otherwise clean GaAs(001)-c(4×4)β, reaction C2H5* → H* + C2H4(g) (β-hydride elimination; the group's β H atom goes to a surface As atom that is bonded to its site) at the two atoms of one dimer (As-C2H5 and bare As), the block's central dimer, A_cell = 1.28 nm²; r²SCAN+rVV10 (remark: the saddle covers only part of the step); transition-state interatomic distance of the H–As bond made in the reaction: 1.73 Å; TS bond length of the C–H bond that is cleaved: 1.52 Å; TS bond length of the shorter of the two As–C bonds that are cleaved: 3.96 Å; TS bond length of the longer of the two As–C bonds that are cleaved: 4.05 Å; lower bound on ν‡ (imaginary mode, absolute value): 1043 cm⁻¹